Calculated properties

InF2(H2O)-OIn(OH)2(H2O) in an aqueous medium (before any attack on the bond shown by the dash, its lowest tautomer has a proton moved) was studied in B3LYP-D4/C-PCM, where its In–O distance to the leaving group equals 2.104 Å.

the first intermediate in the aqueous cleavage of the In-O bond of [In(OH)3-OSi(OH)3]⁻ (a cluster model of a silicate of In) by HCl (3 further explicit waters, etchant at 1 mol/L, its parts already together, a path on which the metal first binds the new group; at this point: with the bond whole and a new group other than water on the metal) was studied in B3LYP-D4/C-PCM, where its In–O distance to the leaving group equals 2.078 Å, its In–Cl bond distance (new bond) equals 2.522 Å and its angle θ between the newly formed bond and the bond to the leaving group (LG) equals 97 deg.

the intermediate species in In–O bond rupture via F⁻ attack on In(OH)F(H2O)-OIn(OH)2(H2O) (a molecular model of In2O3) in aqueous medium (3 further explicit waters, etchant at 1 mol/L, a path on which the metal first binds the new group; at this point: with the bond whole and a new group other than water on the metal) was studied in B3LYP-D4/C-PCM, where its In–O distance to the leaving group equals 2.187 Å.

Within B3LYP-D4/C-PCM, the second transition state in the aqueous cleavage of the In-O bond of In(OH)2(H2O)-OZn(OH)(H2O)2 (a cluster model of an oxide of In, Ga, Zn or Sn, such as IGZO or ITO) by oxalic acid (3 further explicit waters, etchant at 1 mol/L, a path on which the metal first binds the new group; at this point: In-O forms) is found to have an In–O distance to the leaving group of 2.145 Å, an absolute value of the imaginary frequency of 59 1/cm, a forming In–O bond distance of 3.126 Å and an angle between the forming bond and the leaving-group bond of 60 deg.

gaseous In(O)Me⁻ (doublet, anion of: methyloxoindium) was studied in ωB97X-D3(BJ), where its In–O distance equals 1.919 Å, its In–C distance equals 2.249 Å and its C–In–O valence angle equals 123 deg.

Within B3LYP-D4/C-PCM, the intermediate formed during In–O scission of the In2O3 model cluster In(OH)2(H2O)-OIn(OH)2(H2O) by aqueous HCl (3 further explicit waters, etchant at 1 mol/L, its parts already together, a path on which the metal first binds the new group; at this point: with the bond whole and a new group other than water on the metal) is found to have an In–O distance to the leaving group of 2.170 Å, an In–Cl bond distance (new bond) of 2.483 Å and an angle θ between the newly formed bond and the bond to the leaving group (LG) of 90 deg.

Within ωB97X-D3(BJ), gaseous In(OMe) (name: methoxoindium) is found to have an In–O distance of 2.006 Å.

gaseous In(OH2) (name: aquaindium) was studied in ωB97X-D3(BJ), where its In–O distance equals 2.643 Å.

the intermediate in the aqueous cleavage of the In-O bond of In(OH)2(H2O)-OGa(OH)2(H2O) (a cluster model of an oxide of In, Ga, Zn or Sn, such as IGZO or ITO) by F⁻ (3 further explicit waters, etchant at 1 mol/L, a path on which the metal first binds the new group; at this point: with the bond whole and a new group other than water on the metal) was studied in B3LYP-D4/C-PCM, where its In–O distance to the leaving group equals 2.250 Å, its In–F bond distance (new bond) equals 2.089 Å and its angle θ between the newly formed bond and the bond to the leaving group (LG) equals 170 deg.

Within B3LYP-D4/C-PCM, the second intermediate in the aqueous cleavage of the In-O bond of In(OH)2(H2O)-OZn(OH)(H2O)2 (a cluster model of an oxide of In, Ga, Zn or Sn, such as IGZO or ITO) by HCl (3 further explicit waters, etchant at 1 mol/L, its parts already together, a path on which the metal first binds the new group; at this point: with the bond whole and a new group other than water on the metal) is found to have an In–O distance to the leaving group of 2.500 Å, an In–Cl bond distance (new bond) of 2.479 Å and an angle θ between the newly formed bond and the bond to the leaving group (LG) of 176 deg.

Within ωB97X-D3(BJ), gaseous InOBr (name: bromooxoindium) is found to have an In–O distance of 1.822 Å, an In–Br distance of 2.383 Å and a Br–In–O valence angle of 180 deg.

Within B3LYP-D4/C-PCM, the intermediate formed during In–O scission of the In2O3 model cluster In(OH)2(H2O)-OIn(OH)2(H2O) by aqueous NH3 (3 further explicit waters, etchant at 1 mol/L, a path on which the metal first binds the new group; at this point: with the bond whole and a new group other than water on the metal) is found to have an In–O distance to the leaving group of 2.190 Å, an In–N bond distance (new bond) of 2.283 Å and an angle θ between the newly formed bond and the bond to the leaving group (LG) of 88 deg.

the first transition state in the aqueous cleavage of the In-O bond of In(OH)2(H2O)-OZn(OH)(H2O)2 (a cluster model of an oxide of In, Ga, Zn or Sn, such as IGZO or ITO) by H2O2 (keeping its O-O bond) (3 further explicit waters, etchant at 1 mol/L, a path on which the metal first binds the new group; at this point: In-O forms) was studied in B3LYP-D4/C-PCM, where its In–O distance to the leaving group equals 2.139 Å, its absolute value of the imaginary frequency equals 58 1/cm, its forming In–O bond distance equals 3.047 Å and its angle between the forming bond and the leaving-group bond equals 64 deg.

gaseous In(OiPr)⁺ (doublet, cation of: isopropoxoindium) was studied in ωB97X-D3(BJ), where its In–O distance equals 2.424 Å.

Within B3LYP-D4/C-PCM, the first transition state in the aqueous cleavage of the In-O bond of [In(OH)3-OSi(OH)3]⁻ (a cluster model of a silicate of In) by HF with H3O⁺ (3 further explicit waters, etchant at 1 mol/L, its parts already together, a path on which the metal first binds the new group; at this point: In-F forms) is found to have an In–O distance to the leaving group of 2.044 Å, an absolute value of the imaginary frequency of 104 1/cm, a forming In–F bond distance of 2.809 Å and an angle between the forming bond and the leaving-group bond of 88 deg.

Within ωB97X-D3(BJ), gaseous In(O)H⁺ (doublet, cation of: hydridooxoindium) is found to have an In–O distance of 1.934 Å, an In–H distance of 1.644 Å and a H–In–O valence angle of 180 deg.